DFT results

## Al2Si2O7 [C2/c]
GW (G0W0@r²SCAN) results
calculated direct band gap: 8.87 eV
QP renormalization factor Z_VBM: 0.82
quasiparticle weight at the conduction band minimum: 0.87

## orthorhombic NaMnAsO4 [Pnma, No. 62]
r²SCAN+U results
calculated direct band gap: 2.79 eV

## trigonal K3PuV2O8 (potassium plutonium vanadium oxide) [P-3m1, No. 164]
HSE06 results
calculated direct band gap: 2.29 eV

## trigonal KSrAsCl6 [P312, No. 149]
HSE06 results
calculated direct band gap: 4.53 eV
calculated band gap including spin-orbit coupling: 4.35 eV
calculated minimum vertical band gap in the presence of SOC: 4.42 eV

## monoclinic K5PaO5 (potassium protactinium oxide) [C2/m, No. 12]
HSE06 results
calculated direct band gap: 3.61 eV
calculated band gap including spin-orbit coupling: 3.31 eV
calculated minimum vertical band gap in the presence of SOC: 3.33 eV

## trigonal AlSiCN [P3m1, No. 156]
GW (G0W0@r²SCAN) results
calculated direct band gap: 5.83 eV
QP renormalization factor Z_VBM: 0.80
quasiparticle weight at the conduction band minimum: 0.84

## beta-platinum(II) iodide
HSE06 results
calculated direct band gap: 2.01 eV
calculated band gap including spin-orbit coupling: 1.88 eV
calculated minimum vertical band gap in the presence of SOC: 1.91 eV

## CsCaMnCl6 [C2]
HSE06 results
calculated direct band gap: 2.00 eV